DFT results

hexagonal Au3Mn(0001) (#194), slab thickness = 11.7 Å by hybrid DFT (HSE06) (remark: not the ground state; doubtful) → spin polarization near EF -32.63 %
orthorhombic Mo2Nb3W2 (#69) by optPBE-vdW → electronic density of states near the Fermi level (within about 0.4 eV) 0.639 states/eV per atom
Cu2O (Pn-3m), Ge substituting for Cu, 6.25% Ge by DFT-PBEsol → calculated highest occupied to lowest unoccupied eigenvalue gap 0.000 eV
NiTi2, (101)-oriented slab, thickness ≈ 14 Å, indexed as {310} in the underlying cubic cell by vdW-DF3-opt2 → workfunction 3.4 eV
orthorhombic Hg2Se7Zn5 (#44), antimony dopant on a mercury site (SbHg), 1/4 substitution by DFT (LDA) (remark: doubtful: it includes the strain energy of another functional's geometry) → substitutional energy 1.8 eV
orthorhombic LaLiSn2 (#63) by r2SCAN+SOC → electronic density of states near the Fermi level (within about 0.4 eV) 0.275 states/eV per atom
orthorhombic Mg2PdSc (#63), calcium dopant on a magnesium site (CaMg), 1/12 substitution by DFT (r2SCAN) → unit-cell edge length a 3.882 angstrom, unit-cell edge length b 9.987 angstrom, c-axis length 8.535 angstrom, ⟨d⟩ from the doped site to its 12 NNs 3.213 angstrom, change in cell volume per atom 2.677 %
rhombohedral Mg5O6Zn (#146), silver dopant on a magnesium site (AgMg) (site 3 of 3), 1/20 substitution by DFT (LDA) → total magnetic moment per cell 1 Bohr magnetons, largest on-site spin moment 0.351 Bohr magnetons
rhombohedral CSbTi6 (#148), tin dopant on an antimony site (SnSb), 1/4 substitution by DFT-PBEsol → substitutional energy 0.4 eV
orthorhombic Al3Ta2(100) (#43), slab thickness = 9.1 Å by r2SCAN+SOC → workfunction 4.3 eV
auricupride (AuCu3), (311) facet, slab thickness = 5.6 Å by DFT (r2SCAN) (remark: doubtful) → electronic density of states near the Fermi level (within about 0.2 eV) 0.380 states/eV per atom
Mg3BN3 (P63/m), (0001) surface, 8.9 Å film by hybrid DFT (HSE06) → calculated minimum direct energy gap 3.256 eV
orthorhombic GaInS2Se (#36) by HSE06+D3 → calculated E_gap 2.5 eV
monoclinic Al3As2Ga2N3 (#5) by hybrid DFT (HSE06) → volumetric mass density 4.653 g/cm³, mean NN distance 2.025 angstrom, unit-cell edge length a 10.86 angstrom, unit-cell edge length b 4.919 angstrom, c-axis length 7.681 angstrom, β (conventional cell) 134.2 °
hexagonal Ge2Hf(0001) (#180), slab thickness = 21.0 Å by DFT (r2SCAN) → mean NN distance 2.739 angstrom, geometric slab thickness excluding atomic radii 18.68 angstrom, min. internuclear distance 2.708 angstrom
WIr2Ga (P4/mmm), (110) surface, 4.0 Å film by DFT (LDA) → workfunction 5.0 eV
Au3Ag2In (P2/m) by optB88-vdW (remark: doubtful: it includes the strain energy of another functional's geometry) → formation enthalpy -0.1 eV/atom
monoclinic ReS3Se3W2 (#8), freestanding sheet, 2-layer slab by rVV10 (remark: doubtful) → workfunction 4.0 eV
rhombohedral ordered Zr0.5Ti0.5C(11-20) (#166), slab thickness = 8.0 Å by r2SCAN+rVV10 → workfunction 3.8 eV
tetragonal AsBaGaRh2 (#107), tin dopant on a gallium site (SnGa), 1/5 substitution by r2SCAN+SOC → substitutional energy 0.5 eV
Ta3MoAs4P4 (Cm), Pb substituting for Ta (next to 5 As, 3 P and 3 Ta), 1 in 9 by r2SCAN+SOC (remark: doubtful: it includes the strain energy of another functional's geometry) → substitutional energy 5.0 eV
trigonal Cd3S2Te2Zn(11-20) (#156), slab thickness = 6.4 Å by DFT (r2SCAN) → EA 3.7 eV
monoclinic Fe3Ni4PdPt4 (#6), neutral carbon interstitial (C_i), supercell size: 24 atoms by hybrid DFT (HSE06) → electronic density of states near the Fermi level (within about 0.4 eV) 0.286 states/eV per atom, spin polarization near EF -32.41 %, total magnetic moment per cell 30.36 Bohr magnetons, largest on-site spin moment 3.673 Bohr magnetons
monoclinic As2Ga3In3N4 (#8) by DFT-PBEsol → electronic density of states near the Fermi level (within about 0.4 eV) 0.092 states/eV per atom
Ca2RuZn3 (R-3m), Li substituting for Ca, 1 in 8 by hybrid DFT (HSE06) → electronic density of states near the Fermi level (within about 0.4 eV) 0.334 states/eV per atom
monoclinic In2Te5 (#12), freestanding sheet, 4-layer slab by HSE06+D3 → cleaving energy 0.2 J/m^2
LuIrAl (P-62m), (10-10) surface, 17.9 Å film by vdW-DF-C09 → electronic density of states near the Fermi level (within about 0.2 eV) 0.659 states/eV per atom
orthorhombic NiSi2Zr(001) (#63), slab thickness = 9.6 Å by BEEF-vdW (remark: doubtful: it includes the strain energy of another functional's geometry) → surface energy γ 1.5 J/m^2
trigonal Al4As6GaIn (#156), neutral gallium vacancy (VGa), vs. pure elements, 48 atoms/cell by DFT (LDA) (remark: doubtful) → E_form 3.4 eV
orthorhombic Al4Au3SnY2 (#21), mercury dopant on an aluminum site (HgAl) (site 1 of 3), 1/12 substitution by DFT (r2SCAN) → electronic density of states near the Fermi level (within about 0.4 eV) 0.329 states/eV per atom
HfGeN2O (Cc) by DFT (LDA) → hole effective mass (harmonic mean over directions) 2.708 m₀
rhombohedral ordered GeSe0.5Te0.5 (#160) by r2SCANh → calculated largest gap near EF 0.963 eV, calculated highest occupied to lowest unoccupied eigenvalue gap 0.963 eV